Computed values

[PET-OMAD-S (machine-learned potential)] Al1 Co2 Si3 in Pn-3m, #224: vt (polycrystal) = 4.054 km/s, θD^el = 573.6 K
[GGA-PBEsol] BaW2S6 in C2/m: vt (polycrystal) = 1.865 km/s, θD^el = 215.0 K
[BEEF-vdW] Mo1 N6 W2 in C222, #21: vt (polycrystal) = 2.089 km/s, θD^el = 254.6 K
[HSE] Eu1 In1 La1 Zn3 in P3m1, #156: vt (polycrystal) = 1.901 km/s, θD^el = 212.9 K
[DFT-LDA] CdPb3S4 in Pm-3m: vt (polycrystal) = 2.150 km/s, θD^el = 249.6 K
[GGA-PBEsol] Cl2 O2 Sr2 Zn1 in C2/m, #12: vt (polycrystal) = 2.179 km/s, θD^el = 268.6 K
[GGA-PBEsol] In1 P1 S2 Se2 in C2, #5: vt (polycrystal) = 1.698 km/s, θD^el = 190.7 K
[GGA-PBEsol] Au1 K3 S1 Se1 in R3c, #161: vt (polycrystal) = 1.549 km/s, θD^el = 161.7 K
[GGA-PBEsol] As2 Se4 Sr1 in P1, #1: vt (polycrystal) = 1.221 km/s, θD^el = 134.3 K
[GGA-PBEsol] ScGaSb2S6 in Pm: vt (polycrystal) = 2.059 km/s, θD^el = 237.3 K
[GGA-PBEsol] Rh4 S3 Sc4 Te1 in P-43m, #215: vt (polycrystal) = 2.474 km/s, θD^el = 318.6 K
[Stillinger-Weber (force field)] Cd3 Hg1 Se6 Zn2 in P1, #1: vt (polycrystal) = 2.136 km/s, θD^el = 239.4 K
[r²SCAN] Bi3 In4 P1 in P-43m, #215: vt (polycrystal) = 1.663 km/s, θD^el = 169.2 K
[PET-OMat-S (machine-learned potential)] CrMoNi10 in I4/mmm: vt (polycrystal) = 3.131 km/s, θD^el = 465.7 K
[r²SCAN] In2 Ni2 Te1 in P-6m2, #187: vt (polycrystal) = 1.725 km/s, θD^el = 212.8 K
[GGA-PBEsol] Al1 Co2 Ir1 Pt2 in P4mm, #99: vt (polycrystal) = 2.591 km/s, θD^el = 366.6 K
[GGA-PBEsol] γ-MgH2 in Pbcn, #60, initial space group Pca2_1: vt (polycrystal) = 4.684 km/s, θD^el = 721.5 K
[GGA-PBEsol] Cd1 S1 Se2 Zn2 in Cm, #8: vt (polycrystal) = 2.173 km/s, θD^el = 255.2 K
[SevenNet-l3i5 (machine-learned potential)] Cd2 Hg1 S1 Se1 Te2 Zn1 in Pmm2, #25: vt (polycrystal) = 1.552 km/s, θD^el = 166.4 K
[SevenNet-l3i5 (machine-learned potential)] Al1 Ga2 In1 N6 Sc2 in Pm, #6: vt (polycrystal) = 3.449 km/s, θD^el = 517.8 K
[PET-OMat-S (machine-learned potential)] As2 Ga1 Ge1 Ru4 Sr2 in Amm2, #38: vt (polycrystal) = 2.642 km/s, θD^el = 321.6 K
[PET-OMAD-S (machine-learned potential)] RbKNa2MgZn3P4 in Cm: vt (polycrystal) = 2.424 km/s, θD^el = 285.2 K
[HSE] Ga1 Li2 O4 Rh1 in P2/m, #10: vt (polycrystal) = 3.553 km/s, θD^el = 565.2 K
[HSE] TiHfB2 in Amm2: vt (polycrystal) = 4.690 km/s, θD^el = 675.1 K